Computed values

When Pb6Cd4Se4TeS5 in Pm is calculated with r2SCAN, the E_form is -0.63 eV per atom. We ran HSE06 on intermetallic PdAgSn6 in P-1 and found that its E_form is -0.06 eV per atom. We ran HSE06 on calcium scandium gold germanide (CaScAu2Ge2) in P-3m1 (remark: doubtful: it includes the strain energy of another functional's geometry) and found that its E_form is -0.70 eV per atom. When Au3GaSbBi in P21/m is calculated with PBEsol, the E_form is -0.08 eV per atom. Experiment gives PuSb (Fm-3m) a formation enthalpy of -150 kJ/mol (298 K). We ran MS1 on rock-salt PuSb and found that its E_form is -0.70 eV per atom. We ran optB88-vdW on vanadium titanium niobium oxide (VTi2NbO8) in Cmm2 (remark: doubtful: it includes the strain energy of another functional's geometry) and found that its E_form is -3.10 eV per atom. We ran PBEsol on cobalt lithium silicide (Co2LiSi) in Fm-3m and found that its E_form is -0.46 eV per atom. When Ti2MnPt2CoAl2 in P-4m2 is calculated with HSE06 (remark: doubtful), the E_form is -0.82 eV per atom. We ran TM on calcium iron rhodium phosphide (CaFeRhP2) in I-4m2 (remark: doubtful: it includes the strain energy of another functional's geometry) and found that its E_form is -0.87 eV per atom. We ran LDA on Nb2Pt2S7Te in Pm (remark: doubtful: it includes the strain energy of another functional's geometry) and found that its E_form is -0.71 eV per atom. We ran PBEsol on intermetallic La2GaAl2Sn in Ama2 and found that its E_form is -0.64 eV per atom. When Na3Ba3Sb2Bi in P-62m is calculated with PET-OMat-S (machine-learned potential), the E_form is -0.82 eV per atom.